We ran B3LYP-D4/C-PCM with 12 explicit outer waters on the aqueous species Ir(C₃H₄N₂)(OH)(H₂O)₄²⁺ (octahedral, singlet, ligand bound by 1 ring N, protonated at ring N; ligand, in any protonation state: imidazole) and found that its average Ir–N bond distance to the ligand ring is 2.009 Å, its mean bond length ⟨Ir–OH⟩ is 2.042 Å, its mean Ir–O(H2O) bond length is 2.091 Å, its number of H-bonds donated by the solute to the outer waters is 9 and its number of H-bonds accepted by the solute from the outer waters is 4.